[PBEsol on HSE06 geometries] monoclinic ZrO2, nitrogen-for-oxygen substitution adjacent to a gallium-for-zirconium substitution (N_O–Ga_Zr), charge +3, spin 1/2, on the O site with 3 Zr at a mean 2.09 Å, about C1 symmetry, nucleus: Zr with 6 O at 2.00 to 2.29 Å and 1 N at 2.79 Å, 2.79 Å from the atom with the most spin (remark: the isotropic part lacks core polarization): Zr-91 spin-dipolar hyperfine constant A_dip (A∥ = A_iso + 2A_dip) = -2.38 MHz
[HSE06 hybrid DFT] ZrHfO4 (space group Pc), interstitial hydrogen adjacent to an aluminum-for-hafnium substitution (H_i–Al_Hf), polar orthorhombic phase, Hf and Zr in alternate (001) planes, charge +1, spin 1/2, about C1 symmetry, nucleus: Zr with 7 O at 2.04 to 2.29 Å, 2.28 Å from the atom with the most spin (remark: a lower, rearranged state exists; the isotropic part lacks core polarization): Zr-91 spin-dipolar hyperfine constant A_dip (A∥ = A_iso + 2A_dip) = -0.22 MHz